First-principles data

Calculations on YbFe2O4 (C2/m) with HSE yield a calculated band gap of 0.00 eV. Experimentally, YbFe2O4 (R-3m) has an optical gap of 0.1 eV (approximate, linear extrapolation of absorption coefficient, ~50 nm film on YSZ (111), optical absorption edge extrapolation).